## RuCoAs4 (space group P2/m), double counting: fixed, bands: pbesol, kelvin: 600
PBEsol+DMFT at 600 K with a fixed double counting results
magnetic ions' share of the states at the poorer edge of the gap by DMFT, taken as 0 if there is no gap or a wide band sets it: 0.00 %